Computed values

With HSE06 ΔSCF on r²SCAN+rVV10 geometries, we obtain for an N atom (in a molecule with no bond to the surface; bonded to 2 H and C; accepting an H bond from O, donating an H bond to O) of intact adsorbed MeNH2 on amorphous SiO2 with 4.1 OH per nm² (coverage 0.69 per nm²) (remark: its lab check passed, but had no case like this; one small patch, and a learned potential made the glass; the surface is metastable, as it has a lower form) a N 1s binding energy (referenced to the vacuum level of the adsorbate-free surface, calibrated to one measured line) of 405.47 eV. Calculations on a surface N atom (bonded to 2 H and Si, and to Co of the adsorbate; donating an H bond to N; level with the adsorbate-free surface's top heavy atom) beside the adsorbed product of the step Co(CO)3(NO) → Co(CO)2(NO)* + CO on Si<sub>3</sub>N<sub>4</sub>(0001) (β phase, NH<sub>2</sub>: 6.0 nm⁻², NH: 6.0 nm⁻²) (at a coverage of 0.67/nm²) with PBEsol ΔSCF on r²SCAN+rVV10 geometries (remark: its lab check passed, but had no case like this; the product may have lower forms) yield a N 1s binding energy (referenced to the vacuum level of the adsorbate-free surface, calibrated to one measured line) of 402.56 eV and a XPS chemical shift of N 1s from the substrate component of 2.00 eV. With PBEsol ΔSCF on r²SCAN+rVV10 geometries, we obtain for a surface N atom (bonded to 2 H and Al, and to Si of the adsorbate; 0.1 Å above the adsorbate-free surface's top heavy atom; one of 2 alike) beside intact adsorbed SiCl4 on AlN(10-10), with one NH2 on each top Al and one H on each top N (coverage 1.08 per nm²) (remark: its lab check passed, but had no case like this) a N 1s binding energy (referenced to the vacuum level of the adsorbate-free surface, calibrated to one measured line) of 403.02 eV and a XPS chemical shift of N 1s from the substrate component of 2.07 eV.